First-principles data

Cu1 Ni8 [I4/mmm], (110) facet, 5.2 Å film by PBEsol+DMFT → largest lasting moment of a d shell in the paramagnet 0.703 μB, largest instantaneous moment of a d shell 1.034 μB, mass enhancement of the quasiparticles 5.418
Fe1 S1 Sb1 [P2<sub>1</sub>/c] by PBEsol+DMFT → largest lasting moment of a d shell in the paramagnet 0.017 μB, largest instantaneous moment of a d shell 1.632 μB